DFT results

According to r²SCAN+rVV10 and r²SCAN, tetragonal lead fluoroiodide (PbIF) (P4/nmm) has a centre of the most intense infrared absorption band of 151 cm-1, an integrated molar absorption coefficient of the strongest IR band of 369 km/mol, a combined IR intensity of all vibrational modes of 955 km/mol and an ωLO,max of 334 cm-1.

At the r²SCAN+rVV10 and PBEsol+U level, cubic Y2MnSe4 (Fd-3m) shows a centre of the most intense infrared absorption band of 156 cm-1, an integrated molar absorption coefficient of the strongest IR band of 1188 km/mol, a combined IR intensity of all vibrational modes of 2148 km/mol and an ωLO,max of 249 cm-1.

At the r2SCAN level, hexagonal zinc sulfide shows a centre of the most intense infrared absorption band of 275 cm-1, an integrated molar absorption coefficient of the strongest IR band of 340 km/mol, a combined IR intensity of all vibrational modes of 527 km/mol and an ωLO,max of 343 cm-1. In experiments on ZnS (β, F-43m), the zone-centre LO phonon is 352 cm⁻¹.

According to r2SCAN, monoclinic Cs2ZrMo3O12 (C2/c) has a centre of the most intense infrared absorption band of 696 cm-1, an integrated molar absorption coefficient of the strongest IR band of 5428 km/mol, a combined IR intensity of all vibrational modes of 15184 km/mol and an ωLO,max of 973 cm-1.

At the r2SCAN level, orthorhombic KNOF2 (Pnma) shows a centre of the most intense infrared absorption band of 2028 cm-1, an integrated molar absorption coefficient of the strongest IR band of 518 km/mol, a combined IR intensity of all vibrational modes of 1524 km/mol and an ωLO,max of 2065 cm-1.

At the r²SCAN+rVV10 and r²SCAN level, orthorhombic K2SiP2 (Ibam) shows a centre of the most intense infrared absorption band of 415 cm-1, an integrated molar absorption coefficient of the strongest IR band of 1203 km/mol, a combined IR intensity of all vibrational modes of 1824 km/mol and an ωLO,max of 496 cm-1.

According to r²SCAN+rVV10 and r²SCAN, tetragonal AuGaSe2 (P4_2/m) has a centre of the most intense infrared absorption band of 215 cm-1, an integrated molar absorption coefficient of the strongest IR band of 247 km/mol, a combined IR intensity of all vibrational modes of 400 km/mol and an ωLO,max of 263 cm-1.

At the r²SCAN+U and HSE06 level, monoclinic AgMn(PO4)2 (C2/m) shows a centre of the most intense infrared absorption band of 867 cm-1, an integrated molar absorption coefficient of the strongest IR band of 4230 km/mol, a combined IR intensity of all vibrational modes of 15171 km/mol and an ωLO,max of 1159 cm-1.

At the r2SCAN level, huntite-type neodymium gallium borate shows a centre of the most intense infrared absorption band of 1219 cm-1, an integrated molar absorption coefficient of the strongest IR band of 5904 km/mol, a combined IR intensity of all vibrational modes of 17540 km/mol and an ωLO,max of 1446 cm-1.

According to r2SCAN, cubic In4GeS4 (Pa-3) has a centre of the most intense infrared absorption band of 259 cm-1, an integrated molar absorption coefficient of the strongest IR band of 874 km/mol, a combined IR intensity of all vibrational modes of 3236 km/mol and an ωLO,max of 330 cm-1.

At the PBEsol+U level, orthorhombic EuTmCuS3 (Cmcm) shows a centre of the most intense infrared absorption band of 196 cm-1, an integrated molar absorption coefficient of the strongest IR band of 654 km/mol, a combined IR intensity of all vibrational modes of 1929 km/mol and an ωLO,max of 298 cm-1.

According to r2SCAN, orthorhombic scandium tantalate (ScTaO4) (Pnc2) has a centre of the most intense infrared absorption band of 283 cm-1, an integrated molar absorption coefficient of the strongest IR band of 1222 km/mol, a combined IR intensity of all vibrational modes of 8501 km/mol and an ωLO,max of 812 cm-1.

According to r2SCAN, orthorhombic MgSn2O3 (Pnma) has a centre of the most intense infrared absorption band of 395 cm-1, an integrated molar absorption coefficient of the strongest IR band of 987 km/mol, a combined IR intensity of all vibrational modes of 5139 km/mol and an ωLO,max of 585 cm-1.

At the r2SCAN level, LaGa(PO4)2 (P-3) shows a centre of the most intense infrared absorption band of 1056 cm-1, an integrated molar absorption coefficient of the strongest IR band of 4030 km/mol, a combined IR intensity of all vibrational modes of 8771 km/mol and an ωLO,max of 1168 cm-1.

At the r²SCAN+rVV10 and r²SCAN level, AgInGeSe4 (I-4) shows a centre of the most intense infrared absorption band of 264 cm-1, an integrated molar absorption coefficient of the strongest IR band of 318 km/mol, a combined IR intensity of all vibrational modes of 1067 km/mol and an ωLO,max of 289 cm-1.

At the r2SCAN level, orthorhombic YNbRh2Sb2 (Pmn2_1) shows a centre of the most intense infrared absorption band of 210 cm-1, an integrated molar absorption coefficient of the strongest IR band of 350 km/mol, a combined IR intensity of all vibrational modes of 1880 km/mol and an ωLO,max of 264 cm-1.

At the r2SCAN level, orthorhombic La2SiO4Te (Pbcm) shows a centre of the most intense infrared absorption band of 902 cm-1, an integrated molar absorption coefficient of the strongest IR band of 1079 km/mol, a combined IR intensity of all vibrational modes of 6636 km/mol and an ωLO,max of 947 cm-1.

At the r2SCAN level, monoclinic Be3(AsO4)2·2H2O (C2/c) shows a centre of the most intense infrared absorption band of 3287 cm-1, an integrated molar absorption coefficient of the strongest IR band of 2599 km/mol, a combined IR intensity of all vibrational modes of 15440 km/mol and an ωLO,max of 3682 cm-1.

According to r2SCAN, orthorhombic Na3AlP2 (Ibam) has a centre of the most intense infrared absorption band of 320 cm-1, an integrated molar absorption coefficient of the strongest IR band of 860 km/mol, a combined IR intensity of all vibrational modes of 2242 km/mol and an ωLO,max of 420 cm-1.

According to r²SCAN and HSE06, monoclinic LaAg2O4 (C2/c) has a centre of the most intense infrared absorption band of 530 cm-1, an integrated molar absorption coefficient of the strongest IR band of 921 km/mol, a combined IR intensity of all vibrational modes of 4282 km/mol and an ωLO,max of 608 cm-1.

At the r²SCAN and PBEsol level, orthorhombic Gd3ONTe2 (Pnma) shows a centre of the most intense infrared absorption band of 324 cm-1, an integrated molar absorption coefficient of the strongest IR band of 1725 km/mol, a combined IR intensity of all vibrational modes of 6530 km/mol and an ωLO,max of 600 cm-1.

According to r2SCAN, rhombohedral K3B6O10Br (R3m) has a centre of the most intense infrared absorption band of 1324 cm-1, an integrated molar absorption coefficient of the strongest IR band of 4290 km/mol, a combined IR intensity of all vibrational modes of 15982 km/mol and an ωLO,max of 1436 cm-1.

At the r²SCAN and PBEsol level, LaO(O2) (Cmcm) shows a centre of the most intense infrared absorption band of 975 cm-1, an integrated molar absorption coefficient of the strongest IR band of 618 km/mol, a combined IR intensity of all vibrational modes of 3107 km/mol and an ωLO,max of 1029 cm-1.

At the r²SCAN+U+rVV10 and HSE06 level, trigonal manganese(II) fluorosulfate (MnS2O6F2) (P-3) shows a centre of the most intense infrared absorption band of 1247 cm-1, an integrated molar absorption coefficient of the strongest IR band of 3318 km/mol, a combined IR intensity of all vibrational modes of 5317 km/mol and an ωLO,max of 1343 cm-1.